- initially bare monoclinic HfO2(-111), then modified (O replaced by S: 0.8 per nm²), recoil ejection of S from the surface, kick along the outward normal to the S atom, which has 3 S-Hf bonds to the surface and is outermost, 1.31 nm² cell at 0 K: r²SCAN+rVV10 on r²SCAN geometries (remark: not checked against measurements) unrelaxed binding energy of S (cost of removal as a neutral atom, all atoms fixed) 8.03 eV
- the reactant complex of the gas-phase protolysis Ti(NH2)3Cl + NH3 → Ti(NH2)4 + HCl, singlet: PW6B95-D3(BJ)//ωB97X-D3(BJ) (remark: not checked against measurements) enthalpy at 298 K with respect to the infinitely separated reactants -36.3 kJ/mol